First-principles data

When Ni(CH3N(CH3)CH2CHN(CH3)CH3)Cl2 adsorbed on Ni(111) is calculated with rev-vdW-DF2 (remark: some starts fell apart, so it may be short-lived), the longest intra-adsorbate Ni-Cl bond length is 2.33 Å.